First-principles data

formula, symmetry, case, functional, electronic DOS in a window of about ±0.2 eV centered on the Fermi energy [states/eV per atom]
Sr3CaMg2, P4/mmm, on the lattice of Ba3CaMg2, AM05, 1.040